Calculated properties

1. InScO₃ (#194): GGA-PBEsol frequency of the lowest Γ-point optical mode (negative values denote imaginary frequencies) 69.41 cm-1